Compound  Symmetry  Case  Functional  Remark  Result
BaSr$_3$Zr$_4$O$_{12}$  Pm  conduction electrons  r²SCAN + SOC  -  maximum power factor per unit relaxation time (PF/τ) at 300 K 13 ×10¹⁰ W/(m K² s); maximum power factor per unit relaxation time (PF/τ) at 600 K 42 ×10¹⁰ W/(m K² s); maximum power factor per unit relaxation time (PF/τ) at 900 K 74 ×10¹⁰ W/(m K² s)
AsSe$_2$  C2/m  -  r²SCAN and r²SCAN+rVV10  has imaginary modes  ε$_∞$ 16.8; refractive index n 4.10; birefringence δ 1.956; normal-incidence reflectivity from ε$_∞$ 0.369; α$_{el}$ 15.0 Å³ per formula unit; ω$_{LO}$,max 280 1/cm